{"compound": "gas-phase reaction In(OEt) → In(OH) + C2H4", "method": "CCSD(T)//PBE0-D3(BJ)", "remark": "not checked against measurements", "reaction enthalpy at 298 K [kJ/mol]": 47.3}
{"compound": "gaseous P(NH2)", "system": "name: amidophosphorus", "method": "binary-encounter-Bethe (BEB) theory on Hartree-Fock orbitals with an ωB97M-V threshold", "remark": "not checked against measurements; a ground state's spin is unsure", "electron-impact ionization rate coefficient (Maxwellian electrons, kT = 2 eV) [m³/s]": 4.7e-16, "electron-impact ionization rate coefficient (Maxwellian electrons, kT = 3 eV) [m³/s]": 2.6e-15, "electron-impact ionization rate coefficient (Maxwellian electrons, kT = 5 eV) [m³/s]": 1.3e-14, "electron-impact ionization rate coefficient (Maxwellian electrons, kT = 10 eV) [m³/s]": 5.4e-14}
{"compound": "selenium–barium neutral-atom pair in isolation", "system": "lowest state found, E(AB) − E(A) − E(B)", "method": "scalar-relativistic LDA", "remark": "not checked against measurements", "interaction energy (1.3 Å apart) [eV]": 70.85, "interaction energy (1.4 Å apart) [eV]": 47.70, "interaction energy (1.5 Å apart) [eV]": 31.41, "interaction energy (1.6 Å apart) [eV]": 20.27, "interaction energy (1.8 Å apart) [eV]": 7.052, "interaction energy (2 Å apart) [eV]": 0.270}
{"compound": "the gas-phase dissociative ionization e⁻ + Ru(Me-amd) → Ru + Me-amd⁺ (rearranged) + 2 e⁻", "system": "Me-amd: N,N'-dimethylacetamidinato", "method": "B2GP-PLYP-D3(BJ)//ωB97X-D3(BJ)", "remark": "not checked against measurements; a ground state's spin is unsure; an atom's spin-orbit lowering may be too small", "thermochemical threshold energy at 0 K [eV]": 11.06}
{"compound": "ZrO₂:(Y,Nb) in the polar Pca2₁ phase, on 12.5% and 12.5% of cation sites respectively", "system": "unstressed, one Zr₂₄Y₄Nb₄O₆₄ SQS, uniform polarization inversion, SA-type oxygen displacement across the cation planes, Pbcm structure on the path", "method": "HSE06 on r²SCAN+rVV10 geometries", "remark": "not checked against measurements", "switching barrier [meV per formula unit]": 146.2}
{"compound": "monoclinic (P21/c) HfO2 with Ce on 6.25% of the cation sites", "system": "clamped to the polar phase's (001) plane at -2% biaxial strain, in its own lowest orientation, one quasi-random Hf30Ce2O64 cell", "method": "r²SCAN+rVV10", "remark": "not checked against measurements", "shortest edge of the pseudocubic cell [Å]": 4.945, "middle edge of the pseudocubic cell [Å]": 5.147, "longest edge of the pseudocubic cell [Å]": 5.359}
{"compound": "reaction Ta(N(CH3)2)5(g) + Si2H6(g) → TaSi2(s) + 5 CH3NCH2(g) + 11/2 H2(g)", "method": "ωB97M-V with measured sublimation enthalpies and rev-vdW-DF2's formation energy of the solid", "remark": "this method missed its lab check", "reaction enthalpy at 298 K [eV]": 4.19}
{"compound": "Cu₂O(100) with 5.6 bridging OH/nm² (model of native copper oxide)", "system": "reaction C4H10O3P* + H2 → BuPO3H2 + H* at a full inhibitor layer of butylphosphonic acid (bound by BuPO3H2 + OH* → PC4H10O3* + H2O; 5.6 per nm²), in-plane cell area 1.43 nm²", "method": "HSE06-D3(BJ)//r²SCAN+rVV10", "remark": "r2SCAN+rVV10 missed its lab check on layers' densities and losses; a higher saddle may lie on the way; a lower path may exist", "transition-state energy (relative to the separated reactants) [eV]": 1.63, "largest barrier from a minimum on the path itself [eV]": 0.80}
{"compound": "gaseous In(acac)", "system": "acac: acetylacetonato", "method": "PBE0-D3(BJ)", "In-O distance (centre to ligand) [Å]": 2.236, "intrinsic atomic orbital charge on the central In [e]": 0.51, "Bader charge on the central In [e]": 0.76}
{"compound": "CH₃NH₂ on Si-terminated HfSi(210) (b < c < a setting)", "method": "rev-vdW-DF2", "remark": "this method missed its lab check", "adsorption energy (negative if bound) [eV]": -1.49, "formation energy (against CH4(g), NH3(g) and H2(g)) [eV]": -0.45}
{"compound": "hydrogen-covered Si₀.₇₅Ge₀.₂₅ (001) surface with 2×1 periodicity, apart from the reaction site", "system": "reaction SiH2Cl2(g) → SiH2Cl* + Cl* (dissociative adsorption) at the two atoms of one dimer (bare Si and bare Si), in-plane supercell area 2.41 nm²", "method": "RPBE//r²SCAN+rVV10", "remark": "not checked against measurements; one random arrangement of the alloy", "adsorption energy before reaction (negative if bound) [eV]": 0.11, "reaction energy (from the separated reactants to the product) [eV]": -1.65}
{"compound": "gaseous HfEt(NMe2)2", "system": "name: bis(dimethylamido)(ethyl)hafnium", "method": "ωB97M-V without VV10//ωB97X-D3(BJ)", "remark": "not checked against measurements", "mean static electronic polarizability [Å³]": 22.8}